Simulation summary

At the rVV10 level, monoclinic Hf2NbTe6 [C2/m, #12] shows a softest optical mode frequency at q = 0 (negative if unstable) of 45.57 cm⁻¹.